DFT results

| compound | symmetry | case | theory | result | observed |
|---|---|---|---|---|---|
| CsSbAs | I-4, no. 82 | - | r²SCAN+rVV10 | bulk modulus B0 12 GPa | - |
| Cs2Au3Zn3 intermetallic | R-3m, no. 166 | - | r2SCAN meta-GGA | formation energy from the elements -0.27 eV atom⁻¹ | - |
| ScZr3Be2B6 (scandium zirconium beryllium boride) | P6/mmm, no. 191 | spin-orbit: if heavy | phonons alone in r²SCAN, at 300 K | intrinsic (phonon-limited) resistivity ρ at 300 K 14.26 uOhm cm; electron mean free path λ at 300 K (r2SCAN, with any SOC correction) 10.2 nm | - |
| Pd3CuZn5 | I4mm | (110) surface | r2SCAN meta-GGA | γ_surf 1.19 J/m2 | - |
| Bi2Ta3Te5 | I-43m | (100) surface | r²SCAN+rVV10 | work function Φ 4.57 eV | - |
| FeCo3Ga4 intermetallic | Im-3m, no. 229 | - | DFT (PBEsol) | magnetization M 0.00 Bohr magnetons per atom | - |
| Ti3Be7Si2 | Cm | - | r2SCAN meta-GGA | volume 10.7 Å³ per atom | - |
| NaAs | P4/mmm | - | r2SCAN meta-GGA | formation energy from the elements -0.34 eV atom⁻¹ | NaAs (P212121): formation enthalpy -96.2 kJ/mol (single crystal, 298.15 K) |
| ScTi3C4 (scandium titanium carbide) | Cmmm, no. 65 | - | r2SCAN meta-GGA | magnetization M 0.00 Bohr magnetons per atom | - |
| CsGaSe2-mC64 | - | - | r²SCAN+rVV10 | volume 31.6 Å³ per atom | - |
| Y2O2S | Immm | - | r2SCAN meta-GGA | bulk modulus B0 103 GPa | - |
| TbGa3 intermetallic | P63/mmc, no. 194 | (10-11) surface | r2SCAN meta-GGA | work function Φ 4.15 eV | - |
| KGaGeAs2 | R3m, no. 160 | - | r²SCAN+rVV10 | mass density 4.40 g/cm^3; energy relative to competing phases 17 meV/atom; atomisation energy per atom 3.26 eV atom⁻¹ | - |
| ZnBe2Se3 (zinc beryllium selenide) | P-4m2, no. 115 | temperature: 300, grain: 20 | Boltzmann equation in PET-MAD, on a structure that the potential relaxed and DFT didn't | average phonon thermal conductivity at 300 K from Boltzmann transport with an ML potential 19.36 W m-1 K-1; average lattice thermal conductivity without isotope scattering at 300 K from the Boltzmann transport equation with a machine-learned interatomic potential 24.38 W m-1 K-1; avg. phonon linewidth/frequency (300 K, BTE, ML potential) 0.53 %; relative weight of the Wigner coherence term in κ_lat at 300 K (BTE with an ML interatomic potential) 1.56 %; fraction of the scattering of heat-carrying phonons arising from four-phonon (4ph) processes at 300 K in a Boltzmann transport calculation with a machine learning interatomic potential (MLIP) 9.9 %; phonon mean free path at 50% cumulative lattice thermal conductivity at 300 K (BTE, machine-learning potential) 71.1 nm | - |
| Sr2AlRhO6 (strontium aluminum rhodium oxide) | P63/mmc, no. 194 | (10-12) surface | r2SCAN meta-GGA | γ_surf 1.17 J/m2 | - |
| Na2PbCd3O6 (sodium lead cadmium oxide) | P3112, no. 151 | - | HSE06 hybrid DFT | calculated minimum vertical gap between the valence and conduction bands 1.86 eV; mass density 7.29 g/cm^3; energy relative to competing phases -4 meV/atom | - |